First-principles data

amorphous SiO2 with 4.1×10¹⁴ OH/cm², reaction [C4H7O2]* + MoCl5 → Cl* + [C4H7O2]MoCl4 at a full inhibitor layer of butanoic acid (bound by nPrCOOH + OH* → C4H7O2* + H2O; 3.4 per nm²), 10 Pa gas pressure, 1.45 nm² cell | transition-state theory on rev-vdW-DF2//r²SCAN+rVV10 (remark: not checked against measurements; an unconfirmed saddle; one patch of a glass that a learned potential made; the slab has a lower form; with estimated vibrations) | Arrhenius activation energy of the reaction from the adsorbed state (400 °C): 1.94 eV | log10 of the rate constant of the reaction from the adsorbed state in s⁻¹ (400 °C): -1.3 | log10 of the reverse rate constant in s⁻¹ (400 °C): 0.4 | log10 of the reaction probability per collision (400 °C): -11.1
amorphous Al2O3 with 7.2 OH per nm², reaction O-H* + SiH2Cl2 → O-SiH2Cl* + HCl, 1.11 nm² cell, gas at 10 Pa | transition-state theory on rev-vdW-DF2//r²SCAN+rVV10 (remark: this method missed its lab check on sticking probabilities; includes a surface proton's move; one patch of a glass that a learned potential made; other bonds change too; the saddle covers only part of the step; the slab has a lower form) | Arrhenius activation energy of the reaction from the adsorbed state (250 °C): 0.20 eV | log10 of the rate constant of the reaction from the adsorbed state in s⁻¹ (250 °C): 10.8
amorphous HfO2 with 6.7×10¹⁴ OH/cm², reaction [C2H5O]* + HfCl4 → Cl* + [C2H5O]HfCl3 at a full inhibitor layer of ethanol (bound by EtOH + OH* → C2H5O* + H2O; 5.9 per nm²), less one molecule per cell,, 10 Pa gas pressure, 1.19 nm² cell | transition-state theory on rev-vdW-DF2//r²SCAN+rVV10 (remark: not checked against measurements; from a constrained structure, not a true saddle; one patch of a glass that a learned potential made; the top may be a constrained point on the way into the layer; with estimated vibrations) | Arrhenius activation energy of the reaction from the adsorbed state (250 °C): 0.24 eV | log10 of the rate constant of the reaction from the adsorbed state in s⁻¹ (250 °C): 9.8 | log10 of the reaction probability per collision (250 °C): -2.8
amorphous Si3N4 film surface with NH2 and NH site densities of 4.3 and 4.3 nm⁻², respectively, reaction [C2H3O2]* + Mo(cht)(CO)3 → [C2H3O2]Mo(cht)(CO)2* + CO (Mo(cht)(CO)3 = tricarbonyl(cycloheptatriene)molybdenum) at a full inhibitor layer of acetic acid (bound by AcOH + NH2* → C2H3O2* + NH3; 4.3 per nm²), 10 Pa gas pressure, 1.16 nm² cell | transition-state theory on r²SCAN+rVV10 (remark: not checked against measurements; an unconfirmed saddle; its edge-sharing tetrahedra may be unusually reactive; one patch of a glass that a learned potential made; the slab has a lower form; with estimated vibrations) | Arrhenius activation energy of the reaction from the adsorbed state (250 °C): 1.82 eV | log10 of the prefactor of the reaction from the adsorbed state in s⁻¹ (250 °C): 13.1 | log10 of the rate constant of the reaction from the adsorbed state in s⁻¹ (250 °C): -4.5 | log10 of the reverse rate constant in s⁻¹ (250 °C): 9.1 | log10 of the reaction probability per collision (250 °C): -15.1
bare Ru(0001), reaction iPrOH → OiPr* + H* (by O-H scission; iPrOH = isopropanol), 1.01 nm² cell, gas at 10 Pa | transition-state theory on optB88-vdW//r²SCAN+rVV10 (remark: r2SCAN+rVV10 missed its lab check on sticking probabilities; with estimated vibrations) | Arrhenius activation energy of the reaction from the adsorbed state (250 °C): 0.53 eV | log10 of the rate constant of the reaction from the adsorbed state in s⁻¹ (250 °C): 7.6 | log10 of the reverse rate constant in s⁻¹ (250 °C): 0.4 | log10 of the reaction probability per collision (250 °C): -0.8
bare W(110) surface, reaction Hf(OtBu)4 → C16H35HfO4* + H* (by C-H scission; Hf(OtBu)4 = tetrakis(tert-butoxo)hafnium) at a full inhibitor layer of acetic acid (bound by AcOH → C2H3O2* + ½ H2; 7.4 per nm²), 10 Pa gas pressure, 1.48 nm² cell | transition-state theory on optB88-vdW//r²SCAN+rVV10 (remark: not checked against measurements; from a constrained structure, not a true saddle; the inhibitors move aside, over an unknown barrier; with estimated vibrations) | Arrhenius activation energy of the reaction from the adsorbed state (250 °C): 5.35 eV | log10 of the rate constant of the reaction from the adsorbed state in s⁻¹ (250 °C): -41.8 | log10 of the reaction probability per collision (250 °C): -53.9
Cu2O(100) with 5.6 bridging OH per nm² (a model of copper's native oxide), reaction O-H* + Mo(MeCp)(CO)2(NO) → O-Mo(CO)2(NO)* + MeCpH (Mo(MeCp)(CO)2(NO) = dicarbonyl(methylcyclopentadienyl)(nitrosyl)molybdenum), 1.43 nm² cell, gas at 10 Pa | transition-state theory on rev-vdW-DF2//r²SCAN+rVV10 (remark: this method missed its lab check on sticking probabilities) | Arrhenius activation energy of the reaction from the adsorbed state (250 °C): 1.18 eV | log10 of the rate constant of the reaction from the adsorbed state in s⁻¹ (250 °C): 1.0 | log10 of the reverse rate constant in s⁻¹ (250 °C): 10.0 | log10 of the reaction probability per collision (250 °C): -11.2
bare (100) face of TiN, reaction MoCl5 → MoCl4* + Cl* at a full inhibitor layer of 1-hexyne (bound by BuCCH → C6H9* + ½ H2; 5.6 per nm²), less one molecule per cell,, 10 Pa gas pressure, 1.78 nm² cell | transition-state theory on r²SCAN+rVV10 (remark: not checked against measurements; from a constrained structure, not a true saddle; the adsorbed precursor is ionized, so this holds only at about one per cell; the inhibitors move aside, over an unknown barrier; the top may be a constrained point on the way into the layer; with estimated vibrations) | Arrhenius activation energy of the reaction from the adsorbed state (400 °C): 0.41 eV | log10 of the prefactor of the reaction from the adsorbed state in s⁻¹ (400 °C): 12.2 | log10 of the rate constant of the reaction from the adsorbed state in s⁻¹ (400 °C): 9.1